According to G0W0@r2SCAN, with spin-orbit coupling where it matters, averaged at 300 K, over all directions, orthorhombic CdGeS (Imm2) (start: r²SCAN, carriers: electrons) has a mean electron mass by G0W0 of 0.11 mₑ.
According to G0W0@r2SCAN, with spin-orbit coupling where it matters, averaged at 300 K, over all directions, ScAlCO (P3m1) (start: r²SCAN, carriers: electrons) has a mean electron mass by G0W0 of 0.56 mₑ.
According to G0W0@r2SCAN, with spin-orbit coupling where it matters, averaged at 300 K, over all directions, rhombohedral palladium disulfide (R-3m) has a mean electron mass by G0W0 of 0.48 mₑ.
According to G0W0@r2SCAN, with spin-orbit coupling where it matters, averaged at 300 K, over all directions, KTaO3 (Pm-3m) has a mean electron mass by G0W0 of 0.47 mₑ.
According to G0W0@r2SCAN, with spin-orbit coupling where it matters, averaged at 300 K, over all directions, orthorhombic KBC5 (Pmm2) (start: r²SCAN, carriers: electrons) has a mean electron mass by G0W0 of 0.11 mₑ.
At the G0W0@r2SCAN, with spin-orbit coupling where it matters, averaged at 300 K, over all directions level, cubic Tl3NbS4 (I-43m) shows a mean electron mass by G0W0 of 1.67 mₑ.
According to G0W0@r2SCAN, with spin-orbit coupling where it matters, averaged at 300 K, over all directions, rhombohedral MgPdO3 (R-3) has a mean electron mass by G0W0 of 2.23 mₑ.
At the G0W0@r2SCAN, with spin-orbit coupling where it matters, averaged at 300 K, over all directions level, trigonal Pd2HfS6 (P-3m1) (start: r²SCAN, carriers: electrons) shows a mean electron mass by G0W0 of 0.64 mₑ.